Computed values

At the DFT-r2SCAN level, Ba2IrNiZn6 (R-3m, no. 166) shows a volume of 21.5 A^3/atom.
At the DFT-PBEsol level, a (001)-oriented surface of Pt6Ni5Zn (Immm, no. 71) (11.4 Å film) shows an E_vac − EF of 5.38 eV.
At the DFT-r2SCAN level, substitutional cobalt on the iron site (site 4 of 5) in MnFe5Ni (R3m, no. 160) (20% Co) shows a lattice parameter a of 2.583 angstrom, a cell length c of 43.48 angstrom, a mean distance between the dopant and its 12 nearest neighbours of 2.542 angstrom and a relative change in volume per atom of 0.222 %.
At the DFT-r2SCAN level, ZrPt7Ge2 (I4/mmm, no. 139) shows a density of states within about 0.2 eV of the Fermi energy of 0.249 states/eV per atom.